DFT results

ordered InP$_{0.75}$As$_{0.25}$, (11$\bar{2}$0) thin film, film thickness ~10 Å, {110}-oriented with respect to the parent cubic axes, N in place of the outermost As by HSEsol => conduction band minimum below the vacuum level 4.10 eV
Ca$_2$MgSbBi (100) surface [Cmc2$_1$, #36], 9.4 Å slab by N12-SX => conduction band minimum below the vacuum level 3.01 eV
Cs$_4$RuO$_4$ (100) surface [I4/m, #87], 12.8 Å slab by DFT (PBEsol) (remark: not the ground state) => conduction band minimum below the vacuum level 1.16 eV
Zr$_3$S$_2$Se$_4$ [C2/m, #12], two-dimensional crystal, 3 monolayers by DFT-LDA => conduction band minimum below the vacuum level 5.52 eV
Ca$_2$MgAsSb (100) surface [Cmc2$_1$, #36], 4.4 Å slab by DFT (PBEsol) => conduction band minimum below the vacuum level 3.04 eV
Ba$_2$Sr$_2$P$_2$O (100) surface [I4/mmm, #139], 4.8 Å slab by SG4 => conduction band minimum below the vacuum level 1.33 eV
uranyl fluoride [R$\bar{3}$m, #166], two-dimensional crystal, 1 monolayer by SOGGA => conduction band minimum below the vacuum level 6.29 eV
YZnSbO (100) surface [P4/nmm, #129], 4.0 Å slab by DFT (PBEsol) => conduction band minimum below the vacuum level 3.14 eV
lithium zirconate (010) surface [Cmmm, #65], 4.7 Å slab by vdW-DF-cx => conduction band minimum below the vacuum level 2.27 eV
scandium(III) selenide (010) surface [P2$_1$/m, #11], 13.3 Å slab by HSE06 hybrid DFT => conduction band minimum below the vacuum level 4.16 eV
ordered In$_{0.6}$Ga$_{0.4}$As$_{0.6}$Sb$_{0.4}$ (100) surface [Imm2, #44], 4.3 Å slab by DFT (PBEsol) => conduction band minimum below the vacuum level 4.13 eV
Hg$_3$S$_2$Se (010) surface [Cmc2$_1$, #36], 3.6 Å slab by HISS+SOC => conduction band minimum below the vacuum level 4.11 eV